Simulation summary

formula, symmetry, system, functional, remark, result
polar Pca2_1 Hf0.5Zr0.5O2(111) slab between the (0001) faces of two ruthenium electrodes shorted together, -, "6 cation planes thick, ordered alloy, hcp Ru strained to fit the film, abrupt single-domain model, polarization counted from cubic fluorite, with 1 O removed for each outermost cation at its top interface, at the bottom electrode", PBEsol on r2SCAN+rVV10 geometries, the same calculation in r2SCAN+rVV10 missed its lab check; includes any change in the interface's bonding, ΔφBn on switching P from pointing toward the electrode to pointing away from it -0.23 eV
amorphous hydrogenated carbon (a-C:H) containing 36 at.% hydrogen (C96H54 model), -, "one NO molecule, most stable site in a single supercell, center 2.84 Å from the nearest unperturbed host atom, shortest guest–host distance d(N–H) = 2.58 Å", r2SCAN on r2SCAN+rVV10 geometries, not checked against measurements; the glass is a bond-switching model; the search can miss sites where the gas takes an electron or reacts, "E_sol (vs. free gas, < 0 if bound) -0.16 eV"
substitutional Al on an Zn site with added H near the amorphous HfO2/amorphous InGaZn4O7 interface, -, distance from interface 1 into the amorphous InGaZn4O7: 0.1 Å, HISS, one site in one model; not checked against measurements, "energy change on passivation, atoms exchanged with H2 molecules, Fermi level at midgap of amorphous InGaZn4O7 (negative if exothermic) -1.96 eV"
wurtzite AlN, -, "complex formed by N-site C and a N vacancy, charge +1, spin 1/2, about Cs symmetry, nucleus: N with 4 Al at 1.89 to 1.92 Å, 3.7 Å from the atom with the most spin", HSE06, -, ¹⁴N principal hyperfine coupling constant (smallest in magnitude) 4.43 MHz; principal component of A(¹⁴N) with the second-largest magnitude 4.50 MHz; A(¹⁴N) principal value (largest in magnitude) 9.62 MHz; core-polarization contribution to the ¹⁴N isotropic hyperfine coupling constant -1.55 MHz
Ta2O5 glass, -, "one He atom, diffusion bottleneck of a single cell, in an Ta5O5 ring, centered 1.84 Å from the closest atom of the guest-free glass, closest contact d(He–O) = 2.37 Å", PBE0-D3(BJ) on r2SCAN+rVV10 geometries, not checked against measurements; a learned potential made the glass, "permeation activation energy EP (maximum along the most favorable pathway through the glass, measured from the free gas) 0.29 eV; bottleneck energy of the easiest diffusion path through the glass, relative to the most stable site 0.33 eV"
aqueous equilibrium [ZnF3(H2O)2]⁻ + F⁻ ⇌ [ZnF4]²⁻ + 2 H2O, -, -, ωB97M-V/SMD//B3LYP-D4 with no outer waters, this method missed its lab check; the method's mean absolute error on like measurements is 8.1 log units, base-10 logarithm of the binding constant K at 25 °C 11.3; standard molar Gibbs energy of reaction at 25 °C -64.6 kJ/mol
gas-phase dissociative ionization e⁻ + SiH2(SMe2) → SiH(SMe2)⁺ + H + 2 e⁻, -, -, B2GP-PLYP-D3(BJ)//ωB97X-D3(BJ), not checked against measurements, thermodynamic threshold energy at 0 K 9.39 eV
a-HfO2 (6.7 OH/nm²), -, "reaction [C5H7O2]* + Ru(tmm)(CO)3 → [C5H7O2]Ru(tmm)(CO)2* + CO (Ru(tmm)(CO)3 = tricarbonyl(trimethylenemethane)ruthenium) at a full inhibitor layer of acetylacetone (enol) (bound by Hacac + OH* → C5H7O2* + H2O; 3.3 per nm²), at a gas pressure of 10 Pa, in a 1.19 nm² simulation cell", transition-state theory on rev-vdW-DF2//r2SCAN+rVV10, not checked against measurements; one patch of a glass that a learned potential made; with estimated vibrations, "log10 of the net rate per site in s⁻¹ at 150 °C, for this reaction in the absence of competing ones -23.4; log10 of the net rate per site in s⁻¹ at 250 °C, for this reaction in the absence of competing ones -19.1; log10 of the net rate per site in s⁻¹ at 350 °C, for this reaction in the absence of competing ones -16.0"
"aqueous cleavage of the Si-N bond of Si(NH2)-NH at a corner of the cage Si4(NH)6, whose other corners bear H (a cluster model of silicon nitride) by acid hydrolysis with H3O⁺", -, "3 extra explicit H2O, [etchant] = 1 M, associative pathway", LC-ωPBE-D3(BJ)/SMD//B3LYP-D4, this method missed its lab check; the change with temperature is unreliable; ωB97M-V's Si-N barriers are far below those from measured etch rates, per-bond log10 TST rate (rate in s⁻¹) for 1 M etchant at T = 80 °C 9.9; per-bond log10 TST rate (rate in s⁻¹) for 1 M etchant at T = 160 °C 10.4
amorphous In-Ga-Zn-O (In:Ga:Zn = 3:1:2), -, "Zn atom (neighbours O at 1.97, 1.99, 2.00 and 2.25 Å; H at 1.75 Å; nearest metal Zn at 2.89 Å; 1.75 Å from the defect) at interstitial H (charge 0; as H on metal; nearest metals Zn at 1.7 Å, Zn at 1.9 Å, In at 2.7 Å, Ga at 3.1 Å and In at 3.3 Å)", r2SCAN, a learned potential made the glass; the structure isn't a minimum in HSE06; this form is never the stable one in HSE06, s-projected atomic spin population (PAW sphere) -0.003 electrons; p spin population ρp inside the atom's PAW sphere 0.008 electrons; local d spin magnetization in the PAW sphere 0.054 electrons
aqueous Ga-P scission with OH⁻ as the etching species (Ga(OH)2(H2O)-PH2 cluster for GaP), -, "1 further explicit water, etchant at 1 mol/L, hydrolysis", ωB97M-V/SMD//B3LYP-D4, "this method missed its lab check; includes the metal's uptake of water; the metal may hold too few waters; with so few waters the separated reactants lie too high, so the etchant seems too reactive", "relative Gibbs energy of the pre-reactive complex (25 °C, separated reactants as zero) -74.5 kJ/mol; ΔG(TS1) vs. separated reactants (Ga-O forms, Ga-P breaks, 25 °C) 24.9 kJ/mol; Gibbs energy of the intermediate relative to the separated reactants (with the bond broken and no new group other than water on the metal, 25 °C) 2.5 kJ/mol; G_rel of the product complex (25 °C, reference: infinitely separated reactants) -89.0 kJ/mol"
"Co–Ru pair (neutral atoms, isolated)", -, "head-on approach along the lowest potential curve found, at the stated c.m. energy", scalar-relativistic r2SCAN, not checked against measurements, r_min(E = 1000 eV) 0.601 Å; r_min(E = 3000 eV) 0.4252 Å
WC, P-6m2, -, RPBE on rescaled r2SCAN geometries, not checked against measurements, area-normalized bulk ballistic conductance G_bal/A along [1-100] at 300 K 0.275 ×10¹⁵ S/m²
BCl3⁻ + NH3 dissociation channel of gas-phase BCl3(NH3)⁻ (a loose complex of fragments), -, -, ωB97M-V//ωB97X-D3(BJ), not checked against measurements; the ion is at best metastable; a dipole-bound anion wouldn't show in this basis, ΔE_diss(0 K) 0.26 eV
a-GaZnO (Ga:Zn = 1:1), -, "O vacancy holding one H (charge 0; as H on metal; the missing O was bonded to 2 Ga and 1 Zn; nearest metals Ga at 1.9 Å, Ga at 1.9 Å, Zn at 2.0 Å, Ga at 3.6 Å and Ga at 3.6 Å)", HSE06 on r2SCAN geometries, not checked against measurements; a learned potential made the glass; it may ionize in a larger cell; this form is never the stable one in HSE06, "overall ESR hyperfine broadening from In, Ga and H nuclei (standard deviation σ) 146.9 mT; rms width of the whole ESR spectrum from In, Ga and H hyperfine coupling with the dominant nucleus omitted 22.2 mT; spin delocalization (participation ratio, fraction of the ~160-atom cell) 0.025"
zinc blende CdS, F-43m, C at an interstitial site, r2SCAN with HSE06 band edges, a lower state may be missing, E(0/+) - E_VBM 1.49 eV; E_CBM - E(0/+) 0.61 eV
clean cubic TaN(100) in a distorted geometry, -, "surface Ta atom (bonded to 5 N, and to C of the adsorbate; 0.5 Å below the adsorbate-free surface's top heavy atom; one of 2 alike) beside reacted InMe3 (split into CH3In (on Ta) and 2 × CH3 (on Ta)), adsorbed at an areal density of 0.65/nm²", r2SCAN on r2SCAN+rVV10 geometries, "the thin slab distorts; the surface is metastable, as it has a lower form; other products may be lower", ground-state q_Bader(Ta) 2.03 e; Bader charge of Ta with the core hole (hole charge included) 1.50 e
cyclo-CH2CH2CH2CH2CH2_ads at the Ru(10-11) surface, -, -, r2SCAN+rVV10//rev-vdW-DF2, the same calculation in rev-vdW-DF2 missed its lab check, Ead (negative = bound) -0.82 eV; formation energy relative to CH4(g) and H2(g) 3.11 eV
CCHCO on Rh(211), -, -, rev-vdW-DF2, -, minimum adsorbate–surface C–Rh distance 1.98 Å; largest C-C bond length inside the adsorbate 1.47 Å; d_C–H of the adsorbed species 1.10 Å; d_C–O of the adsorbed species 1.21 Å
an isolated pair of neutral Se and Kr atoms, -, "lowest electronic state found, the interaction energy over the bare nuclei's repulsion", scalar-relativistic r2SCAN, not checked against measurements, screening function at r = 0.7 Å 0.0245; screening function at r = 0.8 Å 0.0169; screening function at r = 0.9 Å 0.0121; screening function at r = 1 Å 0.00892; screening function at r = 1.1 Å 0.00658; screening function at r = 1.2 Å 0.00483
pristine W(110), -, "B atom (bonded to 4 H and B, and to 2 W of the surface) of intact adsorbed B2H6, adsorbed at an areal density of 0.88/nm²", r2SCAN ΔSCF on r2SCAN+rVV10 geometries, "its lab check passed, but had no case like this; partly dissociated, with a bond stretched by over 18%; at best metastable, as a reacted form is lower", "EB(B 1s) (EF = 0, calibrated to one experimental line) 190.37 eV"
gas-phase reaction Hf(NMe2)4 + H2S → Hf(NMe2)3(SH) + HNMe2, -, -, transition-state theory on PBE0-D3(BJ), not checked against measurements; the reactants first form a complex; the barrier from the reactants' complex may be much higher, log10 k_eff (s⁻¹) per molecule at 100 Pa co-reactant pressure and 200 °C 2.9; log10 k_eff (s⁻¹) per molecule at 100 Pa co-reactant pressure and 300 °C 2.8; log10 k_eff (s⁻¹) per molecule at 100 Pa co-reactant pressure and 400 °C 2.7
Al2 Cu1, I4/mcm, Cu vacancy, r2SCAN + transition-state theory with r2SCAN vibrations, this method missed its lab check on diffusion in compounds, "log10 D_defect (cm²/s) at 300 °C, in-plane (⊥ c) -13.5"
amorphous In-Ga-Zn oxide (In:Ga:Zn = 5:1:6), -, "O atom (neighbours In at 2.07 Å (which has 3 O), Zn at 2.08 Å (4 O), Zn at 2.12 Å (4 O), In at 2.22 Å (6 O); 3.11 Å from the defect) at an O vacancy (charge +1; the missing O was bonded to 1 In and 3 Zn; nearest metals In at 1.6 Å, Zn at 2.0 Å, Zn at 2.2 Å, Zn at 2.6 Å and Zn at 3.0 Å)", r2SCAN, not checked against measurements; a learned potential made the glass; this form is never the stable one in HSE06, contact hyperfine parameter for O-17 -46.4 MHz; smallest-magnitude principal component of the oxygen-17 hyperfine interaction -30.0 MHz; principal ¹⁷O hyperfine coupling constant of intermediate magnitude -30.3 MHz; principal value of A(¹⁷O) with the largest magnitude -78.9 MHz